First-principles data

Task: estimate the r²SCAN+rVV10 with HSE06 band edges result for a cubic lithium telluride (110)/monoclinic gallium oxide (100) stack.
Answer: barrier height for holes going from the film to the substrate 3.49 eV and barrier height for electrons going from the substrate to the film 2.24 eV

Q: What does r²SCAN+rVV10 with HSE06 band edges give for a monoclinic magnesium tungstate (010)/wolframite nickel tungstate (010) stack?
A: The barrier height for holes going from the film to the substrate is -0.743 eV and the barrier height for electrons going from the substrate to the film is 0.184 eV.

Q: What does r²SCAN+rVV10 with HSE06 band edges give for an orthorhombic yttrium fluoride (010)/cubic strontium selenide (100) stack?
A: The barrier height for holes going from the film to the substrate is -5.67 eV and the barrier height for electrons going from the substrate to the film is 1.70 eV.

Q: What does r²SCAN+rVV10 with HSE06 band edges give for Fm-3m Xe(110) on F-43m AlSb(110)?
A: The barrier height for holes going from the film to the substrate is -3.38 eV and the barrier height for electrons going from the substrate to the film is 2.04 eV.

Q: What does r²SCAN+rVV10 with HSE06 band edges give for a titanium dioxide (112) (I4_1/amd)/cubic calcium oxide (100) stack?
A: The barrier height for holes going from the film to the substrate is -2.63 eV and the barrier height for electrons going from the substrate to the film is -4.35 eV.

Q: What does r²SCAN+rVV10 with HSE06 band edges give for a cubic silicon(100)/orthorhombic germanium selenide (100) stack, coincidence cell 3?
A: The barrier height for holes going from the film to the substrate is -0.0135 eV and the barrier height for electrons going from the substrate to the film is -0.230 eV.

Q: What does r²SCAN+rVV10 with HSE06 band edges give for a cubic NbRuSb(110)/orthorhombic Y3TaO7(100) stack?
A: The barrier height for holes going from the film to the substrate is 3.23 eV and the barrier height for electrons going from the substrate to the film is -0.847 eV.

Task: estimate the r²SCAN+rVV10 with HSE06 band edges result for a rhombohedral MgPdF6(0001)/rhombohedral SrNiF6(11-20) stack.
Answer: barrier height for holes going from the film to the substrate 1.59 eV and barrier height for electrons going from the substrate to the film 2.00 eV

Q: What does r²SCAN+rVV10 with HSE06 band edges give for a cubic lithium chloride (100)/antiperovskite Sr3BiN(110) stack, coincidence cell 2?
A: The barrier height for holes going from the film to the substrate is -5.03 eV and the barrier height for electrons going from the substrate to the film is 2.14 eV.

Task: estimate the r²SCAN+rVV10 with HSE06 band edges result for a tetragonal germanium dioxide (110)/tetragonal copper indium diselenide (101) stack.
Answer: barrier height for holes going from the film to the substrate -2.91 eV and barrier height for electrons going from the substrate to the film 0.101 eV

Task: estimate the r²SCAN+rVV10 with HSE06 band edges result for a cubic cadmium sulfide (110)/orthorhombic magnesium heptaboride (010) stack.
Answer: barrier height for holes going from the film to the substrate -1.43 eV and barrier height for electrons going from the substrate to the film -1.47 eV

Q: What does r²SCAN+rVV10 with HSE06 band edges give for a rock-salt holmium nitride (100)/trigonal lanthanum oxyselenide (0001) stack (remark: 4f levels left out)?
A: The barrier height for holes going from the film to the substrate is 1.00 eV and the barrier height for electrons going from the substrate to the film is -1.43 eV.

Q: What does r²SCAN+rVV10 with HSE06 band edges give for a cubic rubidium fluoride (100)/orthorhombic Rb2Se3(110) stack, coincidence cell 2?
A: The barrier height for holes going from the film to the substrate is -3.42 eV and the barrier height for electrons going from the substrate to the film is 2.78 eV.

Task: estimate the r²SCAN+rVV10 with HSE06 band edges result for a tetragonal magnesium hydride (110)/rhombohedral LaCuO2(01-12) stack.
Answer: barrier height for holes going from the film to the substrate -0.566 eV and barrier height for electrons going from the substrate to the film 0.497 eV

Task: estimate the r²SCAN+rVV10 with HSE06 band edges result for I4/mmm SnF4(001) on Fdd2 PtF4(010), fit 2.
Answer: barrier height for holes going from the film to the substrate -2.00 eV and barrier height for electrons going from the substrate to the film 0.239 eV

Task: estimate the r²SCAN+rVV10 with HSE06 band edges result for a cubic magnesium selenide (100)/hexagonal magnesium telluride (11-20) stack.
Answer: barrier height for holes going from the film to the substrate -0.134 eV and barrier height for electrons going from the substrate to the film -0.710 eV

Q: What does r²SCAN+rVV10 with HSE06 band edges give for a tetragonal Ba4As2O(001)/rhombohedral Bi2GeTe4(0001) stack?
A: The barrier height for holes going from the film to the substrate is 0.411 eV and the barrier height for electrons going from the substrate to the film is 1.20 eV.

Task: estimate the r²SCAN+rVV10 with HSE06 band edges result for a cubic barium zirconate (100)/PbFCl-type lanthanum fluorosulfide (001) stack.
Answer: barrier height for holes going from the film to the substrate -0.808 eV and barrier height for electrons going from the substrate to the film 1.52 eV

Task: estimate the r²SCAN+rVV10 with HSE06 band edges result for a cubic potassium chloride (110)/CsCl-type thallium chloride (110) stack.
Answer: barrier height for holes going from the film to the substrate -1.62 eV and barrier height for electrons going from the substrate to the film 2.71 eV

Q: What does r²SCAN+rVV10 with HSE06 band edges give for R-3c Al2O3(0001) on Fm-3m CaO(100)?
A: The barrier height for holes going from the film to the substrate is -2.06 eV and the barrier height for electrons going from the substrate to the film is 0.821 eV.

Task: estimate the r²SCAN+rVV10 with HSE06 band edges result for a cubic rubidium bromide (110)/cubic cesium bromide (110) stack.
Answer: barrier height for holes going from the film to the substrate -0.623 eV and barrier height for electrons going from the substrate to the film -0.829 eV

Q: What does r²SCAN+rVV10 with HSE06 band edges give for a rock-salt lithium fluoride (100)/cubic strontium titanate (100) stack?
A: The barrier height for holes going from the film to the substrate is -2.78 eV and the barrier height for electrons going from the substrate to the film is 5.73 eV.

Task: estimate the r²SCAN+rVV10 with HSE06 band edges result for a tetragonal zinc gallium selenide (100)/cubic aluminum phosphide (100) stack.
Answer: barrier height for holes going from the film to the substrate 0.316 eV and barrier height for electrons going from the substrate to the film 0.479 eV

Q: What does r²SCAN+rVV10 with HSE06 band edges give for a cubic indium antimonide (110)/rock-salt sodium iodide (110) stack, coincidence cell 3?
A: The barrier height for holes going from the film to the substrate is 2.29 eV and the barrier height for electrons going from the substrate to the film is -2.09 eV.

Task: estimate the r²SCAN+rVV10 with HSE06 band edges result for an anti-Ruddlesden–Popper Ca4Bi2O(001)/cubic potassium hexachloroplatinate (100) stack.
Answer: barrier height for holes going from the film to the substrate 2.97 eV and barrier height for electrons going from the substrate to the film 0.965 eV

Q: What does r²SCAN+rVV10 with HSE06 band edges give for a cubic sodium chloride (100)/tetragonal CdZnTe2(001) [zincblende (100)] stack?
A: The barrier height for holes going from the film to the substrate is -3.41 eV and the barrier height for electrons going from the substrate to the film is 1.74 eV.

Task: estimate the r²SCAN+rVV10 with HSE06 band edges result for a zircon-type tantalum borate (100)/monoclinic manganese phosphorus trisulfide (001) stack.
Answer: barrier height for holes going from the film to the substrate -2.60 eV and barrier height for electrons going from the substrate to the film -0.295 eV

Task: estimate the r²SCAN+rVV10 with HSE06 band edges result for a tetragonal lead chlorofluoride (001)/tetragonal AgIn5Se8(001) stack.
Answer: barrier height for holes going from the film to the substrate -1.71 eV and barrier height for electrons going from the substrate to the film 1.40 eV

Q: What does r²SCAN+rVV10 with HSE06 band edges give for a trigonal magnesium bromide (0001)/gallium selenide (0001) (P6_3/mmc) stack?
A: The barrier height for holes going from the film to the substrate is -2.46 eV and the barrier height for electrons going from the substrate to the film is 1.21 eV.

Q: What does r²SCAN+rVV10 with HSE06 band edges give for Fm-3m MgO(100) on F-43m AlAs(110)?
A: The barrier height for holes going from the film to the substrate is -2.74 eV and the barrier height for electrons going from the substrate to the film is 1.97 eV.

Task: estimate the r²SCAN+rVV10 with HSE06 band edges result for Fm-3m KF(100) on Pnma BaI2(100).
Answer: barrier height for holes going from the film to the substrate -1.55 eV and barrier height for electrons going from the substrate to the film 2.95 eV

Task: estimate the r²SCAN+rVV10 with HSE06 band edges result for a rock-salt lithium fluoride (100)/c-BN(110) stack.
Answer: barrier height for holes going from the film to the substrate -2.74 eV and barrier height for electrons going from the substrate to the film 3.31 eV